First-principles data

1. bixbyite In2O3, nitrogen-for-oxygen substitution (NO), total spin moment of 1 μB in the 0 charge state and 0 μB in the -1 charge state: r²SCAN (remark: the host also self-traps holes; from an extrapolated curve; such barriers missed their lab check, and real ones can be far lower) ΔE_b for hole capture, q = -1 (classical, from potential energy curves along the configuration coordinate) 0.14 eV
2. monoclinic HfO2 in P2_1/c, #14, complex of a vacant oxygen site and a magnesium-for-hafnium substitution (VO–MgHf), O sublattice position coordinated by 3 Hf atoms, mean separation 2.08 Å, total spin magnetization 1 μB (charge state +1), 0 μB (charge state 0): DD-r2SCAN (remark: one charge is never the lowest (negative U); such barriers missed their lab check, and real ones can be far lower) classical barrier for electron capture at charge state +1 (configuration-coordinate diagram) 2.47 eV
3. 4H-SiC, complex of a phosphorus-for-carbon substitution and a magnesium-for-silicon substitution (PC–MgSi), on the quasi-cubic site of C and the quasi-cubic site of Si, net spin 1 μB at charge 0 and 0 μB at charge -1: HISS (remark: such barriers missed their lab check, and real ones can be far lower) classical barrier for electron capture at charge state 0 (configuration-coordinate diagram) 2.15 eV, E_b (Marcus), electron capture, q = 0 2.23 eV, Marcus activation energy for hole capture by the defect in charge state -1 0.22 eV
4. ordered Hf0.5Zr0.5O2 in Pc, #7, complex of a vacant zirconium site and a vacant oxygen site (VZr–VO), 1Hf+2Zr-coordinated O site (mean 2.11 Å), net spin polarization 0 μB in the 0 charge state and 1 μB in the -1 charge state: r²SCAN (remark: one charge is never the lowest (negative U); the carrier changes its orbital on the way; from an extrapolated curve; such barriers missed their lab check, and real ones can be far lower) classical barrier for electron capture at charge state 0 (configuration-coordinate diagram) 0.01 eV, E_b (Marcus), electron capture, q = 0 0.00 eV
5. monoclinic ZrO2 in P2_1/c, #14, carbon at an interstitial site (C_i), μ_tot(q = -1) = 1 μB, μ_tot(q = -2) = 0 μB, q = -2 in a metastable atomic configuration: r²SCAN (remark: one charge is never the lowest (negative U); such barriers missed their lab check, and real ones can be far lower) classical barrier for electron capture at charge state -1 (configuration-coordinate diagram) 0.00 eV, E_b (Marcus), electron capture, q = -1 0.00 eV
6. beta-Ga2O3 in C2/m, #12, complex of a vacant gallium site and a sulfur-for-oxygen substitution (VGa–SO), CN(Ga site) = 4 O at 1.84 Å on average, CN(O site) = 3 Ga at 1.87 Å on average, total moment 1 μ_B in the 0 charge state and 0 μ_B in the -1 charge state: r²SCAN (remark: the same atoms are lower as another defect; the host also self-traps holes; such barriers missed their lab check, and real ones can be far lower) ΔE_b for hole capture, q = -1 (classical, from potential energy curves along the configuration coordinate) 0.49 eV, Marcus activation energy for hole capture by the defect in charge state -1 0.24 eV
7. diamond (C), complex of hydrogen at an interstitial site and a substitutional germanium impurity (H_i–Ge_C), total spin moment of 0 μB in the +1 charge state and 1 μB in the 0 charge state: DD-r2SCAN (remark: it has rearranged away from the named sites; the pair isn't bound at some charges; from an extrapolated curve; such barriers missed their lab check, and real ones can be far lower) classical barrier for electron capture at charge state +1 (configuration-coordinate diagram) 2.11 eV
8. zircon (ZrSiO4), nitrogen-for-oxygen substitution (NO), total spin moment of 1 μB in the +4 charge state and 2 μB in the +3 charge state: r²SCAN (remark: it has rearranged away from the named sites; the same atoms are lower as another defect; one charge is never the lowest (negative U); one vibration describes it poorly; from an extrapolated curve; such barriers missed their lab check, and real ones can be far lower) ΔE_b for hole capture, q = +3 (classical, from potential energy curves along the configuration coordinate) 1.49 eV
9. wurtzite ZnO, complex of a vacant zinc site and a silver-for-zinc substitution (VZn–AgZn), total spin moment of 1 μB in the 0 charge state and 0 μB in the -1 charge state: HSE (remark: a lower electronic state was found; the carrier changes its orbital on the way; from an extrapolated curve; such barriers missed their lab check, and real ones can be far lower) ΔE_b for hole capture, q = -1 (classical, from potential energy curves along the configuration coordinate) 0.00 eV
10. zinc-blende GaAs in F-43m, interstitial Pt, net spin 1 μB at charge +1 and 0 μB at charge 0: HISS (remark: such barriers missed their lab check, and real ones can be far lower) classical barrier for electron capture at charge state +1 (configuration-coordinate diagram) 2.38 eV, E_b (Marcus), electron capture, q = +1 0.88 eV, Marcus activation energy for hole capture by the defect in charge state 0 0.00 eV
11. hexagonal GaN, complex of a scandium-for-gallium substitution and a fluorine-for-nitrogen substitution (ScGa–FN), total spin moment of 0 μB in the +2 charge state and 1 μB in the +1 charge state: HSE (remark: one charge is never the lowest (negative U); one vibration describes it poorly; from an extrapolated curve; such barriers missed their lab check, and real ones can be far lower) classical barrier for electron capture at charge state +2 (configuration-coordinate diagram) 0.16 eV, E_b (Marcus), electron capture, q = +2 0.16 eV, Marcus activation energy for hole capture by the defect in charge state +1 0.31 eV
12. wurtzite AlN in P63mc, Mn on Al's site, net spin 2 μB at charge +2 and 3 μB at charge +1: DD-r2SCAN (remark: such barriers missed their lab check, and real ones can be far lower) ΔE_b for hole capture, q = +1 (classical, from potential energy curves along the configuration coordinate) 0.02 eV, Marcus activation energy for hole capture by the defect in charge state +1 0.01 eV
13. diamond cubic Si in Fd-3m, Bi on Si's site next to C on Si's site, net spin 0 μB at charge +1 and 1 μB at charge 0: HSE (remark: from an extrapolated curve; such barriers missed their lab check, and real ones can be far lower) classical barrier for electron capture at charge state +1 (configuration-coordinate diagram) 0.11 eV
14. low quartz (SiO2), complex of fluorine at an interstitial site and an aluminum-for-silicon substitution (F_i–Al_Si), total spin moment of 0 μB in the 0 charge state and 1 μB in the -1 charge state: r²SCAN (remark: the same atoms are lower as another defect; a lower electronic state was found; the carrier changes its orbital on the way; one vibration describes it poorly; such barriers missed their lab check, and real ones can be far lower) ΔE_b for hole capture, q = -1 (classical, from potential energy curves along the configuration coordinate) 0.07 eV
15. alpha-Al2O3, nickel-for-aluminum substitution (NiAl), total spin moment of 2 μB in the -1 charge state and 1 μB in the -2 charge state: r²SCAN (remark: from an extrapolated curve; such barriers missed their lab check, and real ones can be far lower) classical barrier for electron capture at charge state -1 (configuration-coordinate diagram) 0.08 eV, E_b (Marcus), electron capture, q = -1 0.08 eV
16. beta-Si3N4 in P63/m, C on N's site next to a vacancy of N, on the N site with 3 Si neighbours at a mean 1.73 Å and the N site with 3 Si neighbours at a mean 1.74 Å, net spin 0 μB at charge +2 and 1 μB at charge +1, in a metastable form at charge +1: HISS (remark: one charge is never the lowest (negative U); from an extrapolated curve; such barriers missed their lab check, and real ones can be far lower) classical barrier for electron capture at charge state +2 (configuration-coordinate diagram) 0.94 eV
17. monoclinic indium gallium zinc oxide InGaZnO4 in P2/m, #10, complex of fluorine at an interstitial site and fluorine at an interstitial site (F_i–F_i), cation-ordered structure, total magnetic moment 1 μB for q = -1 and 0 μB for q = -2, metastable configuration at q = -2: HISS (remark: one charge is never the lowest (negative U); from an extrapolated curve; such barriers missed their lab check, and real ones can be far lower) ΔE_b for hole capture, q = -2 (classical, from potential energy curves along the configuration coordinate) 0.26 eV